the reaction AlH3(N(CH3)3)* → AlH2(N(CH3)3)* + H* on Al/Ni-terminated NiAl(110) precovered with 2.4 acac per nm², 1.64 nm² cell, acac: acetylacetonate; harmonic transition-state theory on rev-vdW-DF2 (remark: this method missed its lab check on clean surfaces' barriers; may be too fast, as any rise to the separated fragments isn't counted); log10 of the forward rate constant in s⁻¹ (200 °C) 11.2; log10 of the forward rate constant in s⁻¹ (300 °C) 11.6; log10 of the forward rate constant in s⁻¹ (400 °C) 11.8; log10 of the reaction probability per collision from the gas (300 °C, if the layer doesn't block it) 0.0
CH3CH(CH3)OH(ads) → CH3CH(CH2)OH(ads) + H(ads) on the W(110) surface; harmonic transition-state theory on optB88-vdW//rev-vdW-DF2 (remark: the same calculation in rev-vdW-DF2 missed its lab check on barriers); log10 of the forward rate constant in s⁻¹ (200 °C) 5.2; log10 of the forward rate constant in s⁻¹ (300 °C) 6.4; log10 of the forward rate constant in s⁻¹ (400 °C) 7.2; log10 of the backward rate constant in s⁻¹ (300 °C, per site at unit coverages) 2.3; log10 of the reaction probability per collision from the gas (300 °C) -1.1
elementary step Al(CH3O)Cl2* + * → AlCl2* + CH3O* on Al-terminated Al3Ta(110); harmonic transition-state theory on RPBE//rev-vdW-DF2; log10 of the forward rate constant in s⁻¹ (200 °C) 3.1; log10 of the forward rate constant in s⁻¹ (300 °C) 4.8; log10 of the forward rate constant in s⁻¹ (400 °C) 6.0; log10 of the backward rate constant in s⁻¹ (300 °C, per site at unit coverages) 10.8; log10 of the reaction probability per collision from the gas (300 °C) 0.0
elementary step Al(C2H5)2F* + * → Al(C2H5)F* + C2H5* on Al-terminated RuAl(100); harmonic transition-state theory on rev-vdW-DF2 (remark: this method missed its lab check on barriers); log10 of the forward rate constant in s⁻¹ (200 °C) 3.6; log10 of the forward rate constant in s⁻¹ (300 °C) 5.2; log10 of the forward rate constant in s⁻¹ (400 °C) 6.3; log10 of the backward rate constant in s⁻¹ (300 °C, per site at unit coverages) 8.2; log10 of the reaction probability per collision from the gas (300 °C) 0.0
reaction Ti(CH3CH(CH2)CH3)CpCl2* → TiCpCl2* + CH3CH(CH2)CH3* on Al-terminated Al3Ti(110); harmonic transition-state theory on RPBE//rev-vdW-DF2 (remark: the saddle is mainly another motion than the bond's breaking); log10 of the forward rate constant in s⁻¹ (200 °C) 7.1; log10 of the forward rate constant in s⁻¹ (300 °C) 8.2; log10 of the forward rate constant in s⁻¹ (400 °C) 9.0; log10 of the backward rate constant in s⁻¹ (300 °C, per site at unit coverages) -3.5
Zn(C2H5) + H → Zn + C2H6 (all species adsorbed on Mo(110)); harmonic transition-state theory on RPBE//rev-vdW-DF2 (remark: only an estimate, as no saddle converged); log10 of the forward rate constant in s⁻¹ (200 °C, per site at unit coverages) -4.0; log10 of the forward rate constant in s⁻¹ (300 °C, per site at unit coverages) -1.3; log10 of the forward rate constant in s⁻¹ (400 °C, per site at unit coverages) 0.7; log10 of the backward rate constant in s⁻¹ (300 °C, per site at unit coverages) -0.6
surface reaction Al(C2H5)Cl* → Al(C2H5)* + Cl* on the Al-terminated γ-TiAl(110) surface; harmonic transition-state theory on optB88-vdW//rev-vdW-DF2 (remark: the same calculation in rev-vdW-DF2 missed its lab check on barriers); log10 of the forward rate constant in s⁻¹ (200 °C) 10.8; log10 of the forward rate constant in s⁻¹ (300 °C) 11.1; log10 of the forward rate constant in s⁻¹ (400 °C) 11.3; log10 of the backward rate constant in s⁻¹ (300 °C, per site at unit coverages) 12.2
reaction TiCl* + H* → Ti* + HCl* on Si-terminated C49-TiSi2(021) (axes a < c < b); harmonic transition-state theory on r2SCAN+rVV10//rev-vdW-DF2 (remark: the same calculation in rev-vdW-DF2 missed its lab check on barriers); log10 of the forward rate constant in s⁻¹ (200 °C, per site at unit coverages) -15.0; log10 of the forward rate constant in s⁻¹ (300 °C, per site at unit coverages) -10.1; log10 of the forward rate constant in s⁻¹ (400 °C, per site at unit coverages) -6.6; log10 of the backward rate constant in s⁻¹ (300 °C, per site at unit coverages) 11.4